Simulation summary

## Ba2CrN3 in P-1, no. 2
r2SCAN+rVV10 results
formation energy: -1.1 eV atom⁻¹

## InNb2NCl2 in P-3m1, no. 164, wavelength: 633, thickness: 10
PBEsol results
metric chroma (C*): 3
fraction of incident solar radiation absorbed by a flat surface: 42 %
daylight transmission through a film of thickness 10 nm: 51 %
width of the energy window where the principal components of Re ε differ in sign: 0.88 eV